First-principles data

Compound, Symmetry, System, Method, Frequency at which the normalised accumulated lattice thermal conductivity for 100 nm crystallites reaches 50% [1/cm], Frequency at which the normalised accumulated lattice thermal conductivity for 100 nm crystallites reaches 90% [1/cm]
rhombohedral Mn2O6Sr3, R-3c, evaluated at temperature T = 300 K, r2SCAN+U, 88, 245